DFT results

## Co2Al2Si in #164
r2SCAN results
energy of formation: -0.45 eV/atom

## LaNi2Sn2 in #11
r2SCAN results
unscreened plasma energy of free electrons: 4.14 eV
least unscreened plasma energy over polarisations: 3.48 eV
lowest plasmon: 13.63 eV
plasmonic quality −ε1/ε2 at 633 nm: 0.02
sunlight absorbed by an opaque piece: 45 %
daylight through a 10 nm film: 37 %

## C4H10ClNO3 in #4
r²SCAN+rVV10 results
electrons per atom (filled shells, N 2p): 3.9
band centre from the valence band top (filled shells, N 2p): -6.83 eV
electrons per atom (filled shells, Cl 3p): 5.7
band centre from the valence band top (filled shells, Cl 3p): -0.53 eV

## LiAcPt2Sn2 in #164
r2SCAN results
reflectance (450 nm): 37 %
reflectance (550 nm): 43 %
reflectance (633 nm): 60 %
reflectance (650 nm): 62 %